First-principles data

## substitutional nitrogen (N_O) with additional hydrogen near the a-HfO$_{2}$/a-InGaZn$_{4}$O$_{7}$ heterointerface, distance from interface 1 into the amorphous InGaZn$_{4}$O$_{7}$: 2.7 Å
r²SCAN results
remark: one site in one model; the passivant doesn't stay bonded at the defect; its depth differs with its charge; this method missed its lab check
O-H bond length (charge state +5): 1.021 Å
harmonic O-H stretch wavenumber (charge state +5): 2646 cm-1
harmonic O-D stretch wavenumber (charge state +5): 1926 cm-1
anharmonic O-D stretch wavenumber (charge state +5): 1613 cm-1

## substitutional nitrogen (N_O) with additional hydrogen near the a-Al$_{2}$O$_{3}$/a-InGaZnO$_{4}$ heterointerface, distance from interface 1 into the amorphous InGaZnO$_{4}$: 0.2 Å
r²SCAN results
remark: one site in one model; the passivant doesn't stay bonded at the defect; its depth differs with its charge; this method missed its lab check
O-H bond length (charge state +6): 1.008 Å
harmonic O-H stretch wavenumber (charge state +6): 2890 cm-1
anharmonic O-H stretch wavenumber (charge state +6): 2450 cm-1
harmonic O-D stretch wavenumber (charge state +6): 2104 cm-1
anharmonic O-D stretch wavenumber (charge state +6): 1876 cm-1

## an N dangling bond (backed by two Si) with added OH near the interface of Si4O5N2 on Si(001), 4.5 Å into the amorphous Si4O5N2 from interface 2
r²SCAN results
remark: one site in one model; this method missed its lab check
O-H bond length (charge state 0): 0.976 Å
harmonic O-H stretch wavenumber (charge state 0): 3548 cm-1
anharmonic O-H stretch wavenumber (charge state 0): 3329 cm-1
harmonic O-D stretch wavenumber (charge state 0): 2583 cm-1
anharmonic O-D stretch wavenumber (charge state 0): 2467 cm-1